{"compound": "C₃Ge₂Si₅", "space_group": "Cm, monoclinic", "system": "uniaxially strained by +3.6% along [001]", "method": "GFN1-xTB (tight binding)", "remark": "doubtful: this method may have relaxed the cell to another structure than the given one", "DOS within ~0.2 eV of EF [states/eV per atom]": 0.251, "strain energy [meV per atom]": 8.254, "applied uniaxial stress (σ > 0 for tension) [GPa]": 4.907}
{"compound": "C₃GeSn₄", "space_group": "Pmm2, orthorhombic", "method": "DFT (LDA)", "DOS within ~0.2 eV of EF [states/eV per atom]": 0.221}
{"compound": "Pd₂Si", "space_group": "P6₃/mmc, hexagonal", "system": "using the Ni₂Si cell parameters", "method": "DFT (LDA)", "DOS within ~0.2 eV of EF [states/eV per atom]": 0.307}
{"compound": "Fe₄Pt", "space_group": "R3̄m, rhombohedral", "method": "BLYP", "DOS within ~0.2 eV of EF [states/eV per atom]": 0.737, "degree of spin polarisation around EF [%]": -57.94, "highest spin magnetic moment among all atomic sites [μB]": 2.724}
{"compound": "CsCl-type AgLa", "method": "revPBE", "DOS within ~0.2 eV of EF [states/eV per atom]": 1.072, "mean Fermi velocity ⟨vF⟩ [10⁵ m/s]": 4.479}
{"compound": "Ag₃Ga₃TaY", "space_group": "P4̄m2, tetragonal", "system": "(110) in-plane biaxial strain of +1.5%", "method": "DFT-PBE", "remark": "doubtful", "DOS within ~0.2 eV of EF [states/eV per atom]": 0.524}
{"compound": "NaNiO2", "space_group": "P21/c", "method": "DFT-PBEsol", "remark": "doubtful", "DOS within ~0.2 eV of EF [states/eV per atom]": 0.233, "degree of spin polarisation around EF [%]": 96.45}
{"compound": "Si₄TiW", "space_group": "Amm2, orthorhombic", "system": "uniaxially strained by +2% along [100]", "method": "DFT-PBE", "DOS within ~0.2 eV of EF [states/eV per atom]": 0.514}
{"compound": "Nb4C3N", "space_group": "Pm-3m", "method": "DFT (r2SCAN)", "remark": "doubtful", "DOS within ~0.2 eV of EF [states/eV per atom]": 0.365}
{"compound": "Se₄SnTi", "space_group": "P2/m, monoclinic", "system": "under biaxial strain of -3% in the (100) plane, other dimensions fixed", "method": "DFT (LDA)", "DOS within ~0.2 eV of EF [states/eV per atom]": 0.272, "strain energy [meV per atom]": 19.09, "avg. in-plane stress (+ = tension) [GPa]": -4.836}
{"compound": "B2 MoW", "space_group": "Pm3̄m, cubic", "method": "DFT (LDA)", "DOS within ~0.2 eV of EF [states/eV per atom]": 0.519, "mean Fermi velocity ⟨vF⟩ [10⁵ m/s]": 6.586}
{"compound": "Ge₂HfTi", "space_group": "Amm2, orthorhombic", "method": "MS2", "DOS within ~0.2 eV of EF [states/eV per atom]": 0.410, "mean Fermi velocity ⟨vF⟩ [10⁵ m/s]": 4.331}
{"compound": "Ru", "system": "(101̄0) in-plane biaxial strain of +3%", "method": "DFT-PBEsol", "DOS within ~0.2 eV of EF [states/eV per atom]": 0.843, "mean Fermi velocity ⟨vF⟩ [10⁵ m/s]": 6.432, "strain energy [meV per atom]": 49.94, "avg. in-plane stress (+ = tension) [GPa]": 19.00}
{"compound": "Al₂O₆TiY", "space_group": "P4/mmm, tetragonal", "system": "at 20 GPa", "method": "DFT (r2SCAN)", "DOS within ~0.2 eV of EF [states/eV per atom]": 0.123, "degree of spin polarisation around EF [%]": 100, "highest spin magnetic moment among all atomic sites [μB]": 0.922}
{"compound": "NbPI", "space_group": "P3m1", "method": "PBE+D3(BJ)", "DOS within ~0.2 eV of EF [states/eV per atom]": 0.988, "mean Fermi velocity ⟨vF⟩ [10⁵ m/s]": 3.016}
{"compound": "Se₂Ta", "system": "nanosheet, biaxial strain ε∥ = +2.4%", "method": "PBE+SOC", "DOS within ~0.2 eV of EF [states/eV per atom]": 0.773}